Compound	System	Functional	Remark	a_iso for calcium-43 [MHz]	Anisotropic ⁴³Ca hyperfine constant b (A∥ = a + 2b) [MHz]
wurtzite gallium(III) nitride	S_N–Ca_Ga center, charge +1, spin 1/2, about Cs symmetry, nucleus: Ca with 4 N at 2.18 to 2.53 Å and 1 S at 2.53 Å, part of the defect, 2.22 Å from the atom with the most spin	PBEsol on HSE06 geometries	the isotropic part lacks core polarization	4.19	-6.20
monoclinic gallia	Li_Ga–Ca_Ga center, charge 0, spin 1/2, on the Ga site with 4 O at a mean 1.84 Å and the Ga site with 6 O at a mean 2.00 Å, about C1 symmetry, nucleus: Ca with 6 O at 2.15 to 2.44 Å, part of the defect, 2.43 Å from the atom with the most spin	r²SCAN on HSE06 geometries	the isotropic part lacks core polarization	1.19	-0.23